Calculated properties

* transition-state structure for C diffusing into Al3Ta(110) (Al termination), 1.4 C/nm², most stable surface site ↔ most stable subsurface site within the top 2.15 Å: rev-vdW-DF2 perpendicular height of carbon measured from the outermost atoms of the clean surface -1.78 Å, distance from the carbon atom to its nearest aluminum neighbor 1.90 Å, Bader effective charge of C -2.72 e